DFT results

Sc2Ti3Ge4 (scandium titanium germanide) (space group P2_1/c) / r2SCAN, from the optical spectrum / Drude plasma frequency 2.35 eV
PbHgSe (space group Cmme) / r2SCAN+rVV10, from the optical spectrum / Drude plasma frequency 2.85 eV
intermetallic Dy3Al4 (space group P-4m2) / r2SCAN, from the optical spectrum / Drude plasma frequency 3.31 eV
CaY3Se4 (calcium yttrium selenide) (space group Cmmm) / r2SCAN+rVV10, from the optical spectrum / Drude plasma frequency 4.99 eV
intermetallic TiPd2Al3 (space group P4/mmm) / r2SCAN, from the optical spectrum / Drude plasma frequency 4.43 eV
intermetallic Hf3Nb2Ga3 (space group P6_3/mcm) / r2SCAN, from the optical spectrum / Drude plasma frequency 2.51 eV
ordered Zr0.8Ti0.2N (space group I4/m) / r2SCAN, from the optical spectrum / Drude plasma frequency 7.57 eV
Ti2NbO6 (titanium niobium oxide) (space group P4_2/mnm) / r2SCAN, from the optical spectrum / Drude plasma frequency 2.72 eV
Sc2FeAl4Si2 (scandium iron aluminum silicide) (space group I4/mmm) / r2SCAN, from the optical spectrum / Drude plasma frequency 2.60 eV
Ho4GaSe3 (holmium gallium selenide) (space group I4/mmm) / r2SCAN+rVV10, from the optical spectrum / Drude plasma frequency 3.38 eV
InNbS2 (space group P-6m2) / r2SCAN, from the optical spectrum / Drude plasma frequency 2.33 eV
dihafnium sulfide (space group P6_3/mmc) / r2SCAN, from the optical spectrum / Drude plasma frequency 2.99 eV